At the PBEsol on HSE06 geometries level, the complex formed by a Nb-for-Zr substitution and an Y-for-Zr substitution in monoclinic O₂Zr in P2₁/c (charge -1, spin 1/2, about C1 symmetry, nucleus: Zr with 7 O at 2.05 to 2.28 Å, 3.42 Å from the atom with the most spin) (remark: not checked against measurements) shows a quadrupole coupling eQVzz/h of ⁹¹Zr of -22.4 MHz.
At the PBEsol on HSE06 geometries level, the complex formed by a F-for-O substitution and a N-for-O substitution in HfO₄Zr in Pc (polar orthorhombic phase, Hf and Zr in alternate (001) planes, charge -1, spin 1/2, on the O site with 1 Hf and 2 Zr at a mean 2.11 Å and the O site with 2 Hf and 2 Zr at a mean 2.19 Å, about C1 symmetry, nucleus: Zr with 6 O at 2.11 to 2.41 Å and 1 F at 2.17 Å, with the most spin) (remark: not checked against measurements) shows a quadrupole coupling eQVzz/h of ⁹¹Zr of 21.7 MHz.
At the HSE06 level, the complex formed by a P-for-Si substitution and a Si vacancy defect in O₄SiZr in I4₁/amd (charge 0, spin 1/2, about Cs symmetry, nucleus: Zr with 8 O at 2.11 to 2.26 Å, 2.15 Å from the atom with the most spin) shows a quadrupole coupling eQVzz/h of ⁹¹Zr of -22.6 MHz, a field-gradient asymmetry η of 0.24, a net spin on the atom (in its Voronoi cell) of -0.018 electrons, a net s spin on the atom (in its PAW sphere) of -0.002 electrons, a net p spin on the atom (in its PAW sphere) of -0.001 electrons and a net d spin on the atom (in its PAW sphere) of -0.015 electrons.